Calculated properties

FeCoB₂ (space group Pmc2₁, orthorhombic), double counting: fixed, kelvin: 600; r2SCAN+DMFT at 600 K with a fixed double counting, paramagnetic; DMFT gap in the paramagnetic phase: 0.0 eV